the gas-phase reaction BH3(NH2Me) → BH3 + MeNH2 by ωB97M(2)//PBE0-D3(BJ) (remark: this method missed its lab check) => DH_298 (bond dissociation enthalpy) 142.3 kJ/mol
gas-phase reaction Be(NMe2)2 → Be(NMe2) + NMe2 by PBE0-D3(BJ) (remark: not checked against measurements) => DH_298 (bond dissociation enthalpy) 405.1 kJ/mol, entropy change of the reaction at 298 K and 1 bar 187 J/(mol K)
gas-phase reaction InMe2(iPr-amd) → InMe2 + iPr-amd, iPr-amd: N,N'-diisopropylacetamidinato by ωB97M-V//PBE0-D3(BJ) (remark: not checked against measurements) => DH_298 (bond dissociation enthalpy) 365.9 kJ/mol, Gibbs free energy of reaction at 298 K and 1 bar 306 kJ/mol, Gibbs free energy of reaction at 500 K and 1 bar 262 kJ/mol, Gibbs free energy of reaction at 700 K and 1 bar 219 kJ/mol
gas-phase reaction AsEt2 → AsEt + Et by PBE0-D3(BJ) => DH_298 (bond dissociation enthalpy) 235.8 kJ/mol, entropy change of the reaction at 298 K and 1 bar 187 J/(mol K)
the gas-phase reaction IrF → Ir + F by CCSD(T)//PBE0-D3(BJ) (remark: not checked against measurements; spin-orbit coupling is treated only roughly; the program warned about an electronic state) => DH_298 (bond dissociation enthalpy) 319.4 kJ/mol
gas-phase reaction Rh(EtCp)(CO)2 → Rh(EtCp)(CO) + CO by PBE0-D3(BJ) (remark: not checked against measurements; a ground state's spin is unsure) => DH_298 (bond dissociation enthalpy) 236.2 kJ/mol, entropy change of the reaction at 298 K and 1 bar 157 J/(mol K)
gas-phase reaction SiMe(NH2)3 → Si(NH2)3 + Me by PBE0-D3(BJ) => DH_298 (bond dissociation enthalpy) 378.3 kJ/mol, entropy change of the reaction at 298 K and 1 bar 166 J/(mol K)
the gas-phase reaction BF3(NHMe2) → BF3 + HNMe2 by CCSD(T)//PBE0-D3(BJ) => DH_298 (bond dissociation enthalpy) 119.3 kJ/mol
gas-phase reaction TaCl4(NHMe) → TaCl4 + NHMe by r²SCAN-D4//PBE0-D3(BJ) (remark: not checked against measurements) => DH_298 (bond dissociation enthalpy) 318.1 kJ/mol
gas-phase reaction Sn(NMe2) → Sn + NMe2 by r²SCAN-D4//PBE0-D3(BJ) (remark: not checked against measurements; spin-orbit coupling is treated only roughly) => DH_298 (bond dissociation enthalpy) 224.6 kJ/mol
gas-phase reaction BMe2(acac) → BMe2 + acac, acac: acetylacetonato by PBE0-D3(BJ) (remark: not checked against measurements) => DH_298 (bond dissociation enthalpy) 536.1 kJ/mol, entropy change of the reaction at 298 K and 1 bar 229 J/(mol K)
gas-phase reaction SiF3(OtBu) → SiF2(OtBu) + F by PBE0-D3(BJ) => DH_298 (bond dissociation enthalpy) 657.0 kJ/mol, entropy change of the reaction at 298 K and 1 bar 149 J/(mol K)
the gas-phase reaction AsMe2I → AsMe2 + I by ωB97M-V//PBE0-D3(BJ) => DH_298 (bond dissociation enthalpy) 208.9 kJ/mol, Gibbs free energy of reaction at 298 K and 1 bar 170 kJ/mol, Gibbs free energy of reaction at 500 K and 1 bar 144 kJ/mol, Gibbs free energy of reaction at 700 K and 1 bar 119 kJ/mol
gas-phase reaction ScCl2(NHMe) → ScCl2 + NHMe by ωB97M-V//PBE0-D3(BJ) (remark: not checked against measurements) => DH_298 (bond dissociation enthalpy) 387.7 kJ/mol, Gibbs free energy of reaction at 298 K and 1 bar 339 kJ/mol, Gibbs free energy of reaction at 500 K and 1 bar 304 kJ/mol, Gibbs free energy of reaction at 700 K and 1 bar 270 kJ/mol
gas-phase reaction SnCl3(NEtMe) → SnCl2(NEtMe) + Cl by ωB97M-V//PBE0-D3(BJ) => DH_298 (bond dissociation enthalpy) 327.7 kJ/mol, Gibbs free energy of reaction at 298 K and 1 bar 282 kJ/mol, Gibbs free energy of reaction at 500 K and 1 bar 251 kJ/mol, Gibbs free energy of reaction at 700 K and 1 bar 220 kJ/mol
gas-phase reaction GeHMe3 → GeMe3 + H by ωB97M-V//PBE0-D3(BJ) => DH_298 (bond dissociation enthalpy) 356.3 kJ/mol, Gibbs free energy of reaction at 298 K and 1 bar 320 kJ/mol, Gibbs free energy of reaction at 500 K and 1 bar 295 kJ/mol, Gibbs free energy of reaction at 700 K and 1 bar 270 kJ/mol
the gas-phase reaction CH2F2 → CH2F + F by CCSD(T)//PBE0-D3(BJ) => DH_298 (bond dissociation enthalpy) 494.5 kJ/mol
gas-phase reaction In(CH2Ph)Cl2 → InCl2 + CH2Ph by r²SCAN-D4//PBE0-D3(BJ) (remark: not checked against measurements) => DH_298 (bond dissociation enthalpy) 180.9 kJ/mol
gas-phase reaction SiH2F2 → SiH2F + F by PBE0-D3(BJ) => DH_298 (bond dissociation enthalpy) 636.0 kJ/mol, entropy change of the reaction at 298 K and 1 bar 146 J/(mol K)
the gas-phase reaction AsH2(SMe) → AsH2 + SMe by ωB97M-V//PBE0-D3(BJ) (remark: not checked against measurements) => DH_298 (bond dissociation enthalpy) 237.1 kJ/mol, Gibbs free energy of reaction at 298 K and 1 bar 191 kJ/mol, Gibbs free energy of reaction at 500 K and 1 bar 159 kJ/mol, Gibbs free energy of reaction at 700 K and 1 bar 128 kJ/mol
gas-phase reaction Si(SiMe3)Cl3 → SiCl3 + SiMe3 by ωB97M-V//PBE0-D3(BJ) in PySCF => DH_298 (bond dissociation enthalpy) 354.2 kJ/mol
gas-phase reaction AlMe3(thf) → AlMe3 + THF, thf: tetrahydrofuran by CCSD(T)//PBE0-D3(BJ) => DH_298 (bond dissociation enthalpy) 97.8 kJ/mol
the gas-phase reaction Sn(NH2)(NMe2)3 → Sn(NH2)(NMe2)2 + NMe2 by ωB97M(2)//PBE0-D3(BJ) (remark: not checked against measurements) => DH_298 (bond dissociation enthalpy) 247.3 kJ/mol
gas-phase reaction ZrI → Zr + I by ωB97M-V//PBE0-D3(BJ) (remark: not checked against measurements; spin-orbit coupling is treated only roughly; a ground state's spin is unsure) => DH_298 (bond dissociation enthalpy) 301.7 kJ/mol, Gibbs free energy of reaction at 298 K and 1 bar 275 kJ/mol, Gibbs free energy of reaction at 500 K and 1 bar 257 kJ/mol, Gibbs free energy of reaction at 700 K and 1 bar 238 kJ/mol